Calculated properties

Q: What does B2GP-PLYP-D3(BJ)//ωB97X-D3(BJ) give for the electron-attachment-induced fragmentation of vapor-phase GeCl3Br into GeCl2Br⁻ and neutral Cl (remark: not checked against measurements)?
A: The 0 K thermochemical threshold energy is -0.09 eV.